DFT results

[r2SCAN meta-GGA] LaNiPtAl2 (P4/nmm): La 5d PDOS at E_F (states/eV/La atom) = 0.97, La 4f PDOS at E_F (states/eV/La atom) = 0.086, Ni 3d PDOS at E_F (states/eV/Ni atom) = 0.58, Pt 5d PDOS at E_F (states/eV/Pt atom) = 0.23, Al 3p PDOS at E_F (states/eV/Al atom) = 0.67
[r2SCAN meta-GGA] Sc12Ni5Ga (Immm): unscreened plasma energy of the conduction electrons = 1.84 eV, minimum principal-axis bare plasma energy ħω_p,min = 1.51 eV, energy of the lowest plasmon mode = 13.36 eV, localised surface plasmon Q factor (−ε_1/ε_2) for 633 nm light = 0.12, fraction of incident sunlight absorbed by an opaque specimen = 43 %, visible light transmittance of a 10 nm film = 27 %